First-principles data

## RbVCl₃ (Pm3̄m, no. 221)
r2SCAN+U results
calculated min. direct gap: 2.92 eV